First-principles data

- ScTaGa2As2 (space group F222), +1.5% biaxial strain in the (100) plane: DFT-PBEsol largest Ta–ligand distance in the first coordination shell 2.967 Å, strain perpendicular to the (100) plane -0.893 %
- Ti2TaNi2PdGe3 (space group Amm2), (001)-plane biaxial strain: -0.75%: DFT-PBEsol largest Ta–ligand distance in the first coordination shell 3.274 Å, strain perpendicular to the (001) plane 0.719 %